Simulation summary

gaseous La(NH2)(OiPr)2, name: amidodiisopropoxolanthanum by ωB97M-V//ωB97X-D3(BJ) → nitrogen 2p content of the orbital vacated by vertical electron removal 87 %, lanthanum 5d content of the orbital vacated by vertical electron removal 7 %, RMS radius of the orbital vacated by vertical ionization 1.4 angstrom
gaseous Se(NEtMe)2, name: bis(ethylmethylamido)selenium by ωB97M-V//ωB97X-D3(BJ) → nitrogen 2p content of the orbital vacated by vertical electron removal 78 %, hydrogen 1s content of the orbital vacated by vertical electron removal 16 %, carbon 2p content of the orbital vacated by vertical electron removal 5 %, RMS radius of the orbital vacated by vertical ionization 2.1 angstrom